First-principles data

According to dielectric-dependent range-separated hybrid r2SCAN, zinc substituting for germanium in a free-standing black-phosphorus-like puckered GeS monolayer (remark: the defect holds the carrier little better than the perfect sheet does; an unsure charge correction; a charge is only barely stable; such values missed their lab check) has a (2-/-) charge transition level above the VBM of 3.23 eV, a (2-/-) charge transition level below the CBM of 0.23 eV and a charge-state transition energy E(-1/-2) on the absolute vacuum scale of -2.91 eV.
According to r²SCAN, N_i in an m-HfO2(010) stack with Mo(110) electrodes on both sides (1.4 Å from the electrode's outer plane at interface 1, 9.4×10¹³ per cm²) (remark: one site in one model) has a number of electrons the electrode gains from the defect, from Bader analysis of -1.23, a N–Mo bond length, the shortest bond of the N atom of 2.12 Å and a Bader effective charge of the N atom (negative = electrons gained) of -1.65 e.
At the LAK on r2SCAN geometries level, a Ga atom (bonded to 5 O; 3.95 Å from the defect) at an O vacancy (charge +2; the missing O was bonded to 1 Ga and 2 Zn; nearest metals Zn at 2.2 Å, Ga at 2.5 Å, Zn at 2.8 Å, Ga at 3.1 Å and Ga at 3.5 Å) in InGaZnO4 in the amorphous state (remark: such values missed their lab check; a learned potential made the glass) shows a nuclear quadrupole coupling constant C_Q of ⁷¹Ga of 24.7 MHz.
At the PBEsol level, polar orthorhombic HfO2 (space group Pca2₁) ((011) film at +1% biaxial strain, single domain, axis 1 the long one and 3 along the polarization as counted from fluorite) (remark: not checked against measurements) shows a C44 of 90 GPa, a C55 of 85 GPa and a C66 of 128 GPa.
According to r2SCAN + a Boltzmann size-effect model, Cu2As (P4/nmm) ((101) top surface, current in that plane and perpendicular to [010], single crystal with fully diffuse surfaces) (remark: not checked against measurements; its bulk resistivity comes from a calculation that missed its lab check) has an electrical resistivity as a 5 nm thin film at 295 K of 26.2 μΩ cm, an electrical resistivity as a 10 nm thin film at 295 K of 21.2 μΩ cm and an electrical resistivity as a 20 nm thin film at 295 K of 18.5 μΩ cm.
At the HSE06 level, Au4Al (P213) (r2SCAN structure) shows a Sharvin conductance per unit area through the (001) plane of 0.340 ×10¹⁵ S/m², a Sharvin conductance per unit area through the (110) plane of 0.344 ×10¹⁵ S/m² and a Sharvin conductance per unit area through the (111) plane of 0.348 ×10¹⁵ S/m².
According to r2SCAN+rVV10//rev-vdW-DF2, CH2CH(a) → CH2(a) + CH(a) at the Si-terminated NiSi2(111) surface (remark: not checked against measurements) has a reaction energy at infinite separation of the adsorbed species of 1.17 eV.
At the CCSD(T) with measured sublimation enthalpies level, the reaction RuCl2(CO)3(g) + H2(g) → Ru(s) + 3 CO(g) + 2 HCl(g) shows a ΔH(298 K) of reaction of 0.92 eV.
According to r²SCAN, a pair made of a Si vacancy and an O-on-N antisite defect (V_Si–O_N) in sinoite (disilicon dinitride oxide) (charge -1) (remark: such values missed their lab check; the frozen core may make Si's shifts 10 to 20% too large) has an initial-state Si 2p core-level binding energy shift relative to the pristine crystal for an atom 1.2 Å from the defect center of -0.17 eV, an initial-state Si 2p core-level binding energy shift relative to the pristine crystal for an atom 2.8 Å from the defect center of -1.60 eV, an initial-state Si 2p core-level binding energy shift relative to the pristine crystal for an atom 3.4 Å from the defect center of -0.22 eV, an initial-state Si 2p core-level binding energy shift relative to the pristine crystal for an atom 3.6 Å from the defect center of -0.35 eV, an initial-state Si 2p core-level binding energy shift relative to the pristine crystal for an atom 4.4 Å from the defect center of -1.05 eV and an initial-state Si 2p core-level binding energy shift relative to the pristine crystal for an atom 4.7 Å from the defect center of -0.13 eV.
At the r2SCAN+rVV10 level, wurtzite GaN with Zn on 8.33% of the cation sites and Si on 8.33% of the cation sites ((0001) film at -2% biaxial strain, one quasi-random Ga40Zn4Si4N48 cell) shows a density of 6.124 g/cc, an ω_eff,⊥ of the polar phonons (⊥ c) of 581 cm⁻¹ and an effective polar-mode frequency along the c-axis of 549 cm⁻¹.
At the RPBE level, V_O near the interfaces of a HfO2/SiO2 bilayer on Si(001) (0.3 Å into the Si from interface 1, the upper (001) face of Si against SiO2, total charge 0, reaction: among the atoms of Si-Si + HCl, a step that breaks Si-Si, Hf-Cl and O-H and forms Si-H, Si-Cl and Si-H) (remark: one path at one site in one model; an end point may not be fully relaxed; the path dips below its end; not checked against measurements) shows a final-state energy relative to the isolated neutral site and gas-phase HCl of 0.83 eV.
At the HSE06 level, a pair made of a N vacancy and Cd substituting for Ga (V_N–Cd_Ga) in wurtzite gallium mononitride (net spin 1 μB at charge +1 and 0 μB at charge 0) (remark: one charge is never the lowest (negative U)) shows a (0/+) charge transition level above the VBM of 0.60 eV and a (0/+) charge transition level below the CBM of 2.62 eV.
At the DD-r2SCAN level, Te on O's site in β-Ga2O3 (C2/m) (on the O site with 4 Ga neighbours at a mean 2.01 Å, net spin 0 μB at charge +6 and 1 μB at charge +5, in a metastable form at charge +5) (remark: it has rearranged away from the named sites; the same atoms are lower as another defect; one charge is never the lowest (negative U); an unsure charge correction; one vibration describes it poorly; from an extrapolated curve; such barriers missed their lab check, and real ones can be far lower) shows a Marcus-theory energy barrier to electron capture, initial charge +6 of 0.13 eV.
According to HSE06-D3(BJ)//r2SCAN+rVV10, the reaction O-H* + Hf(NMe2)4 → O-Hf(NMe2)3* + HNMe2 (Hf(NMe2)4 = tetrakis(dimethylamido)hafnium) at a full inhibitor layer of butylphosphonic acid (bound by BuPO3H2 + OH* → PC4H10O3* + H2O; 3.4 per nm²), less one molecule per cell, on amorphous SiO2 film surface with an areal OH density of 4.1/nm² (1.45 nm² cell) (remark: not checked against measurements; a higher saddle may lie on the way; an unconfirmed saddle; one patch of a glass that a learned potential made; the slab has a lower form) has an apparent activation energy relative to the separated reactants of -0.94 eV and an activation energy from the adsorbed state of 0.44 eV.
At the r2SCAN+rVV10 level, wurtzite ZnS with Cd on 25% of the cation sites (stress-free, one quasi-random Zn36Cd12S48 cell, single domain) (remark: not checked against measurements) shows a d33 of 3.9 pm/V, a d31 of -2.3 pm/V, a d15 of -6.7 pm/V and a clamped-film piezoelectric coefficient d33,f along c of 2.30 pm/V.
According to transition-state theory on r2SCAN+rVV10, the reaction TiBr4 → TiBr3* + Br* (opening one of the surface's Si-Si bonds) on H/Si(100)-(2×1) at one H per dimer atom (1.18 nm² cell, gas at 10 Pa) (remark: this method missed its lab check on sticking probabilities; with estimated vibrations) has a log10(ν / s⁻¹) of the reaction out of the adsorbed state at 250 °C of 12.1 and a log10[k(250 °C)/s⁻¹] for the adsorbed precursor state reacting of -1.2.